Computed values

With r2SCAN on r2SCAN+rVV10 geometries, we obtain for a substrate-free HfO2 film with a thickness of 6 cation layers, cut parallel to the (001) plane of the polar Pca21 crystal (polar c axis, 1 HF adsorbed on each surface per 26 Å² cell, surfaces labeled by the as-cut polarization) (remark: not checked against measurements; the film left that phase as it relaxed, and what it became depends on the search; sensitive to the arrangement of H) a vacuum level at the polarization's positive face minus that at its negative face of 1.09 eV.
Calculations on a free-standing (111) film of 2 cation layers cut from polar orthorhombic (Pca21) Hf0.5Zr0.5O2 (polar axis c, Hf and Zr in alternate planes, with 1 × (OH⁻ added on the positive face and H⁺ added on the negative face) per 45 Å² cell) with r2SCAN+rVV10 (remark: not checked against measurements; sensitive to the arrangement of H) yield a vacuum level at the polarization's positive face minus that at its negative face of 0.39 eV and a change in ionisation energy from the bare film (from the bulk band edge, mean of both faces) of -0.47 eV.
Calculations on a free-standing (001) film of 6 cation layers cut from polar orthorhombic (Pca21) ZrO2 (polar axis c, at -1.5% biaxial strain, with 1 × (OH⁻ added on the positive face and H⁺ added on the negative face) per 26 Å² cell) with r2SCAN+rVV10 (remark: not checked against measurements; sensitive to the arrangement of H) yield a vacuum level at the polarization's positive face minus that at its negative face of -0.48 eV.